Crystal  Symmetry  Method  Result
Mn-Au-Zn compound MnAu<sub>14</sub>Zn  #38  r2SCAN meta-GGA  unsigned on-site spin magnetic moment (Mn, w/ SOC) 4.29 μB
ScZrS<sub>2</sub> (scandium zirconium sulfide)  #160  r2SCAN meta-GGA  number of 3d electrons per scandium atom in filled states 2.0; scandium 3d band centre (filled states only, Fermi level at zero) -3.60 eV; number of 4d electrons per zirconium atom in filled states 3.2; zirconium 4d band centre (filled states only, Fermi level at zero) -3.53 eV; number of 3p electrons per sulfur atom in filled states 4.6; sulfur 3p band centre (filled states only, Fermi level at zero) -5.77 eV
CaLa2GaN  P4/mmm  r2SCAN+rVV10  ⟨ε<sub>2</sub>^inter⟩ (800–2500 nm) 18
C<sub>14</sub>H<sub>12</sub>N<sub>2</sub>O<sub>3</sub>S  #2  HSE06 hybrid DFT  calculated smallest valence-to-conduction band separation at the same k-point 3.34 eV; calculated band gap including spin-orbit coupling 3.28 eV
Zr-Rh-Ir compound Zr<sub>3</sub>RhIr<sub>2</sub>  #71  r2SCAN meta-GGA  bulk resistivity times mean free path along the axis where the product is largest 40.8 ×10⁻¹⁶ Ω m²
Sr-Ir-Cu-Ga compound SrIrCuGa  #160  r2SCAN meta-GGA  heat of formation -0.40 eV/atom
Y-Pt-Ag compound YPtAg<sub>2</sub>  #139  r2SCAN meta-GGA  Ag–Ag nearest-neighbor distance 2.86 Å; NN Y–Pt separation 2.86 Å
Ca-Cu-Ga compound CaCu<sub>2</sub>Ga<sub>3</sub>  #191  r2SCAN meta-GGA  average Bader charge of Ca 1.37 e; average Bader charge of Cu -0.34 e; average Bader charge of Ga -0.23 e
SrPt2Si  P6222  r2SCAN meta-GGA  lightness in the CIE L*a*b* color space 70; a* -2; CIE 1976 b* coordinate -4; C* (CIELAB color) 5
CuSbF<sub>5</sub>  #15  HSE06 hybrid DFT  largest unsigned sphere-projected magnetic moment among copper sites 0.82 μB
Hg<sub>3</sub>NbF<sub>6</sub> (mercury niobium fluoride)  #162  r2SCAN+rVV10  absorptive part of the interband relative permittivity at 0.5 eV 0.02; absorptive part of the interband relative permittivity at 0.75 eV 0.01; absorptive part of the interband relative permittivity at 1 eV 0.10; absorptive part of the interband relative permittivity at 1.25 eV 0.94; absorptive part of the interband relative permittivity at 1.5 eV 1.0; absorptive part of the interband relative permittivity at 2 eV 0.46
CaPtCuGa2  P4/nmm  r2SCAN meta-GGA  lightness in the CIE L*a*b* color space 84; a* 5; CIE 1976 b* coordinate -1; C* (CIELAB color) 5
C34H22N4O8  P-1  r2SCAN+rVV10  number of 2p electrons per nitrogen atom in filled states 3.5; barycentre of the filled part of the N 2p band referenced to the valence band edge E<sub>v</sub> -4.89 eV
Sr<sub>3</sub>Cr<sub>2</sub>O<sub>6</sub> (strontium chromium oxide)  #139  r2SCAN+U  B/G 1.80; compressional wave velocity 6.54 km s⁻¹; transverse elastic wave velocity v<sub>t</sub> 3.70 km s⁻¹; average speed of sound 4.11 km s⁻¹; Debye characteristic temperature 512 K; κ<sub>L</sub>,min 1.4 W/m-K
Tm<sub>5</sub>Os<sub>4</sub>Ge<sub>10</sub> (thulium osmium germanide)  #127  r2SCAN meta-GGA  NN Os–Ge separation 2.43 Å; Ge–Ge nearest-neighbor distance 2.48 Å; NN Tm–Ge separation 2.86 Å
Rb<sub>2</sub>GeAs<sub>2</sub>Se<sub>6</sub>  #147  r2SCAN+rVV10  m<sub>e</sub>* (DOS) 0.79 m_e; conduction-band effective DOS at 300 K 1.8e+19 cm⁻³; energy of the next conduction band above the lowest one 1.42 eV; valence-band hole effective mass 1.0 m_e; density-of-states mass m<sub>d</sub>* for holes 7.2 m_e; effective DOS N<sub>v</sub> (T = 300 K) 4.9e+20 cm⁻³
C<sub>10</sub>H<sub>8</sub>N<sub>2</sub>Se  #2  r2SCAN+rVV10  V<sub>zz</sub>(Se) -53.4 ×10²¹ V/m²; η<sub>Q</sub>(Se) 0.62
La<sub>3</sub>SbN<sub>2</sub>  #59  r2SCAN shifted to the HSE06 gap with spin–orbit coupling  calculated absorption edge offset above E<sub>g</sub> 0.13 eV; direct optical absorption onset E<sub>onset</sub> at 10 μm⁻¹ 2.03 eV; optical absorption coefficient for vertical transitions at a wavelength of 589 nm 12 per μm; theoretical maximum power conversion efficiency of a 0.5 μm thick solar cell from direct absorption 2.3 %
CrP<sub>4</sub>O<sub>12</sub>  #15  HSE06 hybrid DFT  calculated smallest valence-to-conduction band separation at the same k-point 0.74 eV
Zr-Ni-Al compound Zr<sub>3</sub>Ni<sub>6</sub>Al<sub>2</sub>  #229  r2SCAN meta-GGA  K<sub>0</sub> 158 GPa
Co-Ni-Rh compound Co<sub>3</sub>Ni<sub>2</sub>Rh  #70  r2SCAN meta-GGA  Co-3d N(E<sub>F</sub>) per eV per Co atom 0.77; Ni-3d N(E<sub>F</sub>) per eV per Ni atom 0.73; Rh-4d N(E<sub>F</sub>) per eV per Rh atom 0.54
NaMgMoF<sub>6</sub> (sodium magnesium molybdenum fluoride)  #163  r2SCAN+U  convex hull distance ΔE<sub>hull</sub> 21 meV per atom; crystal density 3.61 g/cm³
Y-Co-Ag compound YCoAg  #63  r2SCAN meta-GGA  shear modulus μ 28.8 GPa; elastic modulus (E) 76.4 GPa; Poisson ratio 0.33; crystal density 7.20 g/cm³; bulk modulus (K) 71.6 GPa; A<sub>U</sub> 0.62
Mg4NiPtIn2  P-6m2  r2SCAN meta-GGA  elastic stiffness C11 142 GPa; elastic stiffness C12 88.5 GPa; elastic stiffness C13 38.9 GPa; elastic stiffness C33 120 GPa; elastic stiffness C44 33.9 GPa
RbPaVO<sub>5</sub> (rubidium protactinium vanadium oxide)  #15  r2SCAN meta-GGA  unsigned on-site spin magnetic moment (V, w/ SOC) 0.67 μB; total spin moment (SOC included) 0.99 μB per formula unit
Ca-Zn-Ga compound CaZn<sub>3</sub>Ga<sub>2</sub>  #12  r2SCAN meta-GGA  mean atoms-in-molecules (AIM) basin volume for Ca 14.8 Å^3; mean atoms-in-molecules (AIM) basin volume for Zn 16.8 Å^3; mean atoms-in-molecules (AIM) basin volume for Ga 22.6 Å^3
Rb2BeSiO4  Fddd  r2SCAN meta-GGA  m<sub>e</sub>* (DOS) 0.45 m_e; conduction-band effective DOS at 300 K 7.5e+18 cm⁻³; energy of the next conduction band above the lowest one 1.50 eV; valence-band hole effective mass 4.5 m_e; density-of-states mass m<sub>d</sub>* for holes 8.7 m_e; effective DOS N<sub>v</sub> (T = 300 K) 6.5e+20 cm⁻³
Na<sub>2</sub>PaTe<sub>3</sub> (sodium protactinium telluride)  #12  r2SCAN+rVV10 shifted to the HSE06 gap  index of refraction at 589 nm for light polarized perpendicular to the ab-plane 2.47; RI at 589 nm (along b) 2.61; refractive index n<sub>a</sub> at 589 nm 2.61
NiPdGe2  Pmc21  r2SCAN meta-GGA  bare Drude plasma energy 4.86 eV; smallest principal value of unscreened ħω_p 4.09 eV; lowest-energy plasmon 18.20 eV; solar absorptance of an opaque sample 42 %; daylight transmittance of a 10 nm film 20 %; width of the energy range where the principal components of Re ε differ in sign 0.00 eV
RbKNbCl<sub>6</sub> (rubidium potassium niobium chloride)  #163  r2SCAN+rVV10  V<sub>zz</sub>(Cl) 8.77 ×10²¹ V/m²; η<sub>Q</sub>(Cl) 0.50; abs(C<sub>Q</sub>) for Cl 17.3 MHz; highest Cl NQR frequency 9.02 MHz
RbZnP (rubidium zinc phosphide)  #187  r2SCAN+rVV10  m<sub>e</sub>* (DOS) 0.20 m_e; conduction-band effective DOS at 300 K 2.3e+18 cm⁻³; energy of the next conduction band above the lowest one 1.25 eV; valence-band hole effective mass 0.47 m_e; density-of-states mass m<sub>d</sub>* for holes 1.5 m_e; effective DOS N<sub>v</sub> (T = 300 K) 4.5e+19 cm⁻³
Rb<sub>2</sub>SrPuBr<sub>8</sub> (rubidium strontium plutonium bromide)  #2  r2SCAN+U  unsigned on-site spin magnetic moment (Pu, w/ SOC) 3.84 μB; total spin moment (SOC included) 3.87 μB per formula unit